Calculated properties

DFT-r2SCAN gives AgGaSnS$_4$ (I$\bar{4}$, no. 82) an aa component of the lattice thermal conductivity tensor at 300 K (BTE with r2SCAN force constants) of 2.49 W m⁻¹ K⁻¹, a lattice thermal conductivity along the b axis at 300 K (BTE, r2SCAN) of 2.49 W m⁻¹ K⁻¹, a lattice contribution to the c-axis thermal conductivity at 300 K from Boltzmann transport theory at the r2SCAN level of 2.62 W m⁻¹ K⁻¹, a cutoff MFP giving half of the total lattice thermal conductivity at 300 K by the BTE with the r2SCAN meta-GGA of 56.0 nm, a Tr(κ$_L$)/3 of the isotopically pure material at 300 K (BTE, r2SCAN functional) of 2.55 W m⁻¹ K⁻¹ and a four-phonon scattering rate of heat-carrying phonons normalized to their total rate at 300 K (Boltzmann equation, r2SCAN functional) of 22.9 %.
r2SCAN+rVV10, from the Fermi surface predicts that Ta$_5$Ge$_2$As (I4/mcm, no. 140) has an average plasma frequency of 4.81 eV.